First-principles data

DFT (PBEsol) gives Ag$_{2}$Hg$_{2}$P$_{2}$Se$_{3}$S$_{5}$ (P1) a polycrystalline P-wave velocity of 3.217 km/s, a shear sound speed (polycrystalline) of 1.744 km/s and a Debye temperature Θ$_{D}$ from the average sound velocity of 205.8 K.
DFT (PBEsol) gives KBaRu2O6 (Pmmm) a polycrystalline P-wave velocity of 6.644 km/s, a shear sound speed (polycrystalline) of 3.531 km/s and a Debye temperature Θ$_{D}$ from the average sound velocity of 512.0 K.
PET-OMat-S (machine-learned potential) predicts that LaYRuPd (F-43m) has a polycrystalline P-wave velocity of 3.706 km/s, a shear sound speed (polycrystalline) of 1.532 km/s and a Debye temperature Θ$_{D}$ from the average sound velocity of 183.6 K.
PET-OMAD-S (machine-learned potential) predicts that Zn$_{2}$Si (Fm-3m) has a polycrystalline P-wave velocity of 4.275 km/s, a shear sound speed (polycrystalline) of 1.312 km/s and a Debye temperature Θ$_{D}$ from the average sound velocity of 175.1 K.
DFT (PBEsol) gives Ti$_{3}$Mo$_{2}$Zn (Cmmm) a polycrystalline P-wave velocity of 5.748 km/s, a shear sound speed (polycrystalline) of 2.874 km/s and a Debye temperature Θ$_{D}$ from the average sound velocity of 387.8 K.
DFT (PBEsol) gives KNaO$_{6}$At$_{2}$ (R3) a polycrystalline P-wave velocity of 3.733 km/s, a shear sound speed (polycrystalline) of 2.103 km/s and a Debye temperature Θ$_{D}$ from the average sound velocity of 278.7 K.
DFT (r2SCAN) gives Ag3AuIn8 (Pm-3m) a polycrystalline P-wave velocity of 3.040 km/s, a shear sound speed (polycrystalline) of 1.314 km/s and a Debye temperature Θ$_{D}$ from the average sound velocity of 153.2 K.
DFT (PBEsol) gives Ti$_{2}$MoZr$_{6}$N$_{3}$ (C2/m) a polycrystalline P-wave velocity of 6.005 km/s, a shear sound speed (polycrystalline) of 3.101 km/s and a Debye temperature Θ$_{D}$ from the average sound velocity of 407.0 K.
vdW-DF2 gives Mg$_{2}$HgGe (Fm-3m) a polycrystalline P-wave velocity of 3.160 km/s, a shear sound speed (polycrystalline) of 1.537 km/s and a Debye temperature Θ$_{D}$ from the average sound velocity of 182.8 K.
MACE-MPA-0 (machine-learned potential) predicts that Ta$_{6}$AlSi (Pm-3) has a polycrystalline P-wave velocity of 4.886 km/s, a shear sound speed (polycrystalline) of 2.644 km/s and a Debye temperature Θ$_{D}$ from the average sound velocity of 343.5 K.
DFT (PBEsol) predicts that VMn2 (C2/m) has a polycrystalline P-wave velocity of 7.380 km/s, a shear sound speed (polycrystalline) of 3.965 km/s and a Debye temperature Θ$_{D}$ from the average sound velocity of 591.2 K.
DFT (PBEsol) gives Hf$_{3}$Zr$_{3}$As$_{3}$P$_{2}$N (Cm) a polycrystalline P-wave velocity of 5.599 km/s, a shear sound speed (polycrystalline) of 3.263 km/s and a Debye temperature Θ$_{D}$ from the average sound velocity of 415.4 K.
DFT (PBEsol) predicts that SrZnInSi$_{2}$ (Imm2) has a polycrystalline P-wave velocity of 4.354 km/s, a shear sound speed (polycrystalline) of 2.214 km/s and a Debye temperature Θ$_{D}$ from the average sound velocity of 267.7 K.
DFT (PBEsol) predicts that Cs$_{2}$KTl$_{3}$I$_{6}$ (Cm) has a polycrystalline P-wave velocity of 1.998 km/s, a shear sound speed (polycrystalline) of 1.003 km/s and a Debye temperature Θ$_{D}$ from the average sound velocity of 93.62 K.
DFT (PBEsol) gives Ba$_{4}$MgZn$_{3}$Ge$_{4}$ (I-42m) a polycrystalline P-wave velocity of 3.487 km/s, a shear sound speed (polycrystalline) of 2.092 km/s and a Debye temperature Θ$_{D}$ from the average sound velocity of 232.9 K.
DFT (PBEsol) predicts that Hf$_{3}$ZrTi$_{2}$Au$_{3}$Cu$_{3}$ (Cmm2) (remark: doubtful: it relaxed to a cell whose proportions differ from the given one's by over 8%) has a polycrystalline P-wave velocity of 4.357 km/s, a shear sound speed (polycrystalline) of 2.294 km/s and a Debye temperature Θ$_{D}$ from the average sound velocity of 297.7 K.
MACE-MPA-0 (machine-learned potential) predicts that TiAu$_{3}$ (Pm-3m) has a polycrystalline P-wave velocity of 3.299 km/s, a shear sound speed (polycrystalline) of 1.218 km/s and a Debye temperature Θ$_{D}$ from the average sound velocity of 157.8 K.
EAM (force field) gives MgZrCuAg (F-43m) a polycrystalline P-wave velocity of 4.577 km/s, a shear sound speed (polycrystalline) of 2.084 km/s and a Debye temperature Θ$_{D}$ from the average sound velocity of 266.1 K.
PET-OMAD-S (machine-learned potential) gives CoGaGe (F-43m) a polycrystalline P-wave velocity of 5.061 km/s, a shear sound speed (polycrystalline) of 2.506 km/s and a Debye temperature Θ$_{D}$ from the average sound velocity of 344.0 K.
SevenNet-l3i5 (machine-learned potential) gives Li6SbO5I (F-43m) a polycrystalline P-wave velocity of 4.977 km/s, a shear sound speed (polycrystalline) of 2.788 km/s and a Debye temperature Θ$_{D}$ from the average sound velocity of 388.5 K.
MACE-MPA-0 (machine-learned potential) predicts that TiRhCo4 (F-43m) has a polycrystalline P-wave velocity of 6.036 km/s, a shear sound speed (polycrystalline) of 3.084 km/s and a Debye temperature Θ$_{D}$ from the average sound velocity of 445.3 K.
DFT (PBEsol) predicts that NaLiBaSnO$_{4}$ (I-4) has a polycrystalline P-wave velocity of 4.664 km/s, a shear sound speed (polycrystalline) of 2.432 km/s and a Debye temperature Θ$_{D}$ from the average sound velocity of 330.9 K.
DFT (PBEsol) predicts that PdGa (P213) has a polycrystalline P-wave velocity of 4.880 km/s, a shear sound speed (polycrystalline) of 2.483 km/s and a Debye temperature Θ$_{D}$ from the average sound velocity of 339.6 K.
DFT (PBEsol) gives Sc2Pt4ZnCd (Cmmm) (remark: doubtful: it relaxed to a cell whose proportions differ from the given one's by over 8%) a polycrystalline P-wave velocity of 4.489 km/s, a shear sound speed (polycrystalline) of 2.360 km/s and a Debye temperature Θ$_{D}$ from the average sound velocity of 311.9 K.